Task: estimate the r2SCAN+rVV10 result for tetragonal TlLi2PSe4 (I-42m, #121).
Answer: energy above hull 6 meV/atom, cohesive energy 3.23 eV/atom, density 4.85 g/cm³ and formation energy with spin-orbit coupling -0.716 eV/atom